First-principles data

crystal & space group & system & method & remark & result & measured \\
\hline
CaCo4P2 & P4_2/mnm & - & HSE06 & doubtful: a missing or small moment may come from starting with too little spin, or none & density of states within about 0.4 eV of the Fermi level 0.441 states/eV per atom & - \\
CrIr & P4/mmm & (101) face, 6.4 Å thick & WC & doubtful & density of states within about 0.2 eV of the Fermi level 1.191 states/eV per atom; spin polarisation near the Fermi level -2.25 %; largest spin moment on one atom 1.439 μB & - \\
magnesium silicide & Fm-3m & - & CAM-B3LYP & - & calculated widest gap near the Fermi level 3.139 eV; calculated gap between filled and empty levels 3.139 eV & band gap = 0.78 eV (anti-fluorite) \\
V2Si2O7 & Fd-3m & - & HISS & - & calculated widest gap near the Fermi level 5.015 eV; calculated gap between filled and empty levels 5.015 eV; largest spin moment on one atom 1.696 μB & - \\
ordered In0.875Ga0.125Se & P3m1 & neutral missing Se atom (site 8 of 8), 48-atom supercell, elemental reference states & SCAN+rVV10 & doubtful: it includes the strain energy of another functional's geometry & defect formation energy 2.45 eV & - \\
K2CuVSe4 & Fddd & (100) face, 5.5 Å thick & HISS & - & calculated band gap 1.31 eV & - \\
K2CuP & Cmcm & neutral Cu self-interstitial, 32-atom supercell, elemental reference states & GGA-PBEsol & - & defect formation energy 2.42 eV & - \\
Ba2InO3Br & P4/nmm & (100) face, 10.6 Å thick & N12-SX & - & ionization energy 5.21 eV & - \\